With r2SCAN with HSE06 band edges, we obtain for O vacancy in ZnV2O6 (Pbcn) (site 8d at 0.08 0.12 0.6) (remark: further charges may be stable) a no. of unpaired e⁻ (charge +2) of 0.00 and a no. of unpaired e⁻ (charge +1) of 1.
With r2SCAN with HSE06 band edges, we obtain for Va$_{V}$ in V$_3$LaO$_9$ (P2$_1$/m) (Wyckoff position 2e at (0.74, 0.25, 0.35)) a no. of unpaired e⁻ (charge +1) of 0.00, a no. of unpaired e⁻ (charge 0) of 1, a no. of unpaired e⁻ (charge -1) of 2, a no. of unpaired e⁻ (charge -2) of 1, a no. of unpaired e⁻ (charge -3) of 0.00 and a no. of unpaired e⁻ (charge -5) of 0.00.